{"formula": "monoclinic Ba2GaSbAs", "sg": "P21/m", "xc": "r²SCAN+rVV10", "arsenic 4p band centre (filled states only, Fermi level at zero) [eV]": -2.12}